First-principles data

* amorphous HfO2 with 6.7 OH per nm², reaction tBuCOOH → O2CtBu* + H* (by O-H scission; tBuCOOH = pivalic acid), 1.19 nm² cell: rev-vdW-DF2//r²SCAN+rVV10 (remark: not checked against measurements; one patch of a glass that a learned potential made; other bonds change too) ΔE_rxn (separated reactants → adsorbed products) -1.49 eV
* the aqueous cleavage of the Ga-As bond of Ga(OH)2(H2O)-AsH2 (a cluster model of GaAs) by OH⁻, 3 further explicit waters, etchant at 1 mol/L, hydrolysis: DLPNO-CCSD(T)/CBS//B3LYP-D4 plus ωB97M-V/SMD solvation (remark: this method missed its lab check; the change with temperature is unreliable; the metal has fewer neighbors than in many solids, so may react far more easily than its film; the metal may hold too few waters; ωB97M-V's barriers on metals are below measured ones) per-bond log10 TST rate (rate in s⁻¹) for 1 M etchant at T = 80 °C -0.2
* Ti(NMe2)4 adsorbed on Ge(100)-(2×1), with one Cl on each dimer atom, undissociated, 0.78 molecules/nm²: r²SCAN+rVV10 (remark: the gap nearly closes, so it's sensitive to the cell and method; at best metastable, as a reacted form is lower in r2SCAN+rVV10) shortest nonbonded Ti···Cl distance between adsorbate Ti and surface Cl 3.95 Å, largest change in titanium-nitrogen bond length on adsorption 0.015 Å
* bare Pt(111), C atom (in C3H9Si; bonded to 3 H and Si; one of 3 alike) of the adsorbed product of the step SiMe3(NMe2) → SiMe3* + NMe2*, coverage 0.94 per nm²: r²SCAN+rVV10 (remark: the program warned about the relaxation's electronic state; the product may have lower forms) min. C-H bond distance 1.09 Å, largest bond length d(C–H) 1.10 Å, internuclear distance of the carbon-silicon bond 1.88 Å, perpendicular height above the outermost heavy atom of the adsorbate-free substrate 3.1 Å
* AlCl/Ru(0001): RPBE//rev-vdW-DF2 (remark: the same calculation in rev-vdW-DF2 missed its lab check) adsorbate binding energy (negative = attractive) -2.63 eV, energy of formation from Al(s), HCl(g) and H2(g) -2.29 eV
* Si at a subsurface interstitial site of Ir(111), Si in its lowest-energy position at 2.15–4.3 Å depth, 1.7 atoms nm⁻²: rev-vdW-DF2 (remark: this method missed its lab check on pure metals; metastable, as a structure with a displaced host atom lies over 1 eV lower) absorption energy (Si taken from solid Si, negative if exothermic) 3.39 eV, E − E(Si on surface) 4.76 eV
* GaN(0001) with an overlayer of Al2SiO5, O atom (bonded to 1 Si at 1.59 Å and 1 Ga at 1.84 Å with an angle of 145°; 1.0 Å into the amorphous Al2SiO5 from the interface at the Ga face (0001) of GaN) in a stack: HSE06 (remark: one small model of the interface) ground-state O partial charge from intrinsic atomic orbitals -0.85 e
* gaseous V(NEtMe)4: PBE0-D3(BJ) total dipole moment 0.12 D, HOMO eigenvalue -5.67 eV, calculated HOMO/LUMO gap, ΔE_H-L 4.99 eV, ZPVE 1158.8 kJ mol⁻¹, standard molar entropy S°_m(298 K) 706 J/(mol K), strongest infrared absorption peak, harmonic wavenumber 1020 cm-1
* LuPtIn (P-62m), after r2SCAN structural relaxation: LAK + Boltzmann transport with a constant relaxation time (remark: the same calculation in r2SCAN missed its lab check on Hall coefficients for a constant mean free path; so anisotropic that a polycrystal's value can lie far from the mean) low-field Hall coefficient R_0 for H ∥ a at T = 295 K 2.62 ×10⁻¹⁰ m³/C, low-field ordinary R_H (295 K, H ∥ c) 14.8 ×10⁻¹⁰ m³/C, directional mean of the ordinary Hall coefficient for ω_cτ ≪ 1 at 295 K (R_H < 0 for electrons) 6.69 ×10⁻¹⁰ m³/C
* 2H-tungsten disulphide (P6_3/mmc), Zn at the W position (Zn_W): r²SCAN+rVV10 Bader charge of the Zn atom in charge state 0 0.96 e, Bader charge of the Zn atom in charge state -1 0.98 e, Bader charge of the Zn atom in charge state -2 0.99 e
* the reaction Ti(CH3CH(CH3)O)* → Ti(CH3C(CH3)O)* + H* on Si-terminated C54-TiSi2(111): optB88-vdW//rev-vdW-DF2 (remark: the same calculation in rev-vdW-DF2 missed its lab check; the barrier may be too low, as DFT didn't follow the whole path; the saddle is mainly another motion than the bond's breaking) activation energy (E_a) relative to the adsorbed reactant state 1.18 eV
* hydroxylated m-ZrO2(-111) with 4.5 bridging OH/nm², reaction O-H* + Hf(NMe2)4 → O-Hf(NMe2)3* + HNMe2 (Hf(NMe2)4 = tetrakis(dimethylamido)hafnium) at a full inhibitor layer of butanethiol (bound by BuSH + OH* → C4H9S* + H2O; 3.0 per nm²), lateral cell area 1.33 nm², under 10 Pa of gas: transition-state theory on rev-vdW-DF2//r²SCAN+rVV10 (remark: not checked against measurements; with estimated vibrations) log10 of the first-order rate constant for reaction of the adsorbed species, in s⁻¹, at 250 °C -7.5
* hexafluoroacetylacetone (enol) adsorbed on AlN(0001), with NH2 on three in four of the top Al atoms and NH3 on the rest, undissociated, 1.00 molecules/nm²: r²SCAN+rVV10 (remark: the slab has an unscreened polarization field; at best metastable, as a reacted form is lower in r2SCAN+rVV10) Q_Bader(adsorbate), net -0.07 e, ΔE_vac on adsorption 0.27 eV
* Y + Au system (two neutral atoms in free space), vs. E_cm, classical scattering on the repulsive part of V(r), lowest state found: scalar-relativistic LDA (remark: not checked against measurements) MTCS at 100 eV 5.10 Å², MTCS at 300 eV 3.37 Å², MTCS at 1000 eV 1.97 Å², MTCS at 3000 eV 1.09 Å²
* In-Ga-Zn oxide (amorphous, 10:1:1 metal atomic ratio), O atom (bonded to 3 In and 1 Ga at 1.85 to 2.23 Å), defect-free, melt-quenched sample 4: r2SCAN (remark: such values missed their lab check; a learned potential made the glass) ¹⁷O NMR quadrupolar coupling parameter C_Q 2.08 MHz, electric-field-gradient (EFG) asymmetry η 0.69
* binding of the H2PO2⁻ anion to [Cu(H2O)6]²⁺ yielding [Cu(H2PO2)(H2O)5]⁺ + H2O in water, ligand, in any protonation state: hypophosphite: ωB97M-V/SMD//B3LYP-D4 with no outer waters (remark: this method missed its lab check; the method's mean absolute error on like measurements is 8.1 log units) log10 of the complex formation constant at 25 °C 8.3, standard reaction free energy ΔG° at 25 °C -47.3 kJ mol⁻¹